In1 Sc1 Se2 (R-3m) / SevenNet-0 (machine-learned potential) / isotropic shear modulus μ (Hill approximation): 17.87 GPa / Young's modulus (Voigt–Reuss–Hill average): 46.39 GPa / c11: 59.78 GPa / c12: 19.03 GPa / c13: 28.44 GPa / c33: 81.21 GPa
Co1 Ge1 Ta1 (P42/mmc) / MACE-MPA-0 (machine-learned potential) / total-energy difference E − E(ordered F-43m): 223.2 meV per atom
Ag3Cu3Ga2 (Pmmm) / r2SCAN / K0: 118 GPa
Nb4 Pd1 Pt5 (P4/mmm) / PBEsol / E_f: -0.59 eV/atom
Be1 Ca1 Fe1 O6 Sr1 (F-43m) / PBEsol / lowest zone-center optical phonon frequency (negative if imaginary): -418.1 cm^-1
Cd1 Hg3 S4 (P-43m), (110) in-plane biaxial strain of +1.5% / MACE-MPA-0+D3(BJ) (machine-learned potential) / strain-induced change in total energy: 2.807 meV per atom / ⟨σ∥⟩ (tension positive): 1.163 GPa
Al1 Fe3 Ti2 (P4/mmm), +1% [001] uniaxial strain / EAM (force field) / strain-induced change in total energy: 0.169 meV per atom / applied uniaxial stress (σ > 0 for tension): 0.369 GPa
CF2OS (P21/c), -2.25% biaxial strain in the (010) plane, other dimensions held / r²SCAN+rVV10 / electron band mass: 3.08 m0